First-principles data

When Sc₃CoAl [C2/m, monoclinic] is calculated with r²SCAN, the logarithmic derivative of the magnetic moment with respect to volume is 8.94 and the inverse volume compressibility is 71.8 GPa. We ran r²SCAN on Co2Ni7 [P-31m] and found that its logarithmic derivative of the magnetic moment with respect to volume is 0.55 and its inverse volume compressibility is 222 GPa. When Ti₆Au₂ON [Fm3̄m, cubic] is calculated with r²SCAN, the logarithmic derivative of the magnetic moment with respect to volume is 1.50 and the inverse volume compressibility is 185 GPa. We ran r²SCAN on Y₂Co₃NiP₄ [P4̄m2, tetragonal] and found that its logarithmic derivative of the magnetic moment with respect to volume is 1.50 and its inverse volume compressibility is 162 GPa. We ran r²SCAN on Mn₂FeSi [Pmmm, orthorhombic] and found that its logarithmic derivative of the magnetic moment with respect to volume is 1.33 and its inverse volume compressibility is 120 GPa. We ran r²SCAN on La₂Ni₃Cu [Fmmm, orthorhombic] and found that its logarithmic derivative of the magnetic moment with respect to volume is 2.23 and its inverse volume compressibility is 85.0 GPa. We ran r²SCAN on Hf5Mn4In [P4/mmm] and found that its logarithmic derivative of the magnetic moment with respect to volume is 1.38 and its inverse volume compressibility is 116 GPa. When ScFe₂GaC [Cmcm, orthorhombic] is calculated with r²SCAN, the logarithmic derivative of the magnetic moment with respect to volume is 1.42 and the inverse volume compressibility is 134 GPa. We ran r2SCAN+rVV10 on Ta₂Se₃S [P6̄m2, hexagonal] and found that its logarithmic derivative of the magnetic moment with respect to volume is 0.70 and its inverse volume compressibility is 38.3 GPa. When Ni₂RuZnN [P4/mmm, tetragonal] is calculated with r²SCAN, the logarithmic derivative of the magnetic moment with respect to volume is 4.58 and the inverse volume compressibility is 229 GPa. When Fe₃Ga [Pm3̄n, cubic] is calculated with r²SCAN, the logarithmic derivative of the magnetic moment with respect to volume is 0.59 and the inverse volume compressibility is 155 GPa. We ran r²SCAN on Co4Ga3Al [P4/mmm] and found that its logarithmic derivative of the magnetic moment with respect to volume is 2.87 and its inverse volume compressibility is 185 GPa.